Computed values

[PBEsol on HSE06 geometries] monoclinic IGZO (InGaZnO₄) (P2/m, No. 10), Ga vacancy defect (Vac_Ga), Ga and Zn ordered in rows, charge -2, spin 1/2, about Cs symmetry (remark: this charge is never the stable one; a lower, rearranged state exists; the state is in doubt): integrated spin density summed over all Ga sites = -0.01 electrons, integrated spin density summed over all In sites = 0.00 electrons, integrated spin density summed over all O sites = 0.93 electrons, integrated spin density summed over all Zn sites = 0.07 electrons